Simulation summary

formula & symmetry & theory & total magnetic moment per atom [μB/atom] \\
\hline
Ca2(HF)2(AsF6)(HF2)2F & P4322 & DFT (r2SCAN) & 0.00 \\
In(H$_2$PO$_2$)$_3$ & R-3 & DFT (r2SCAN) & 0.00 \\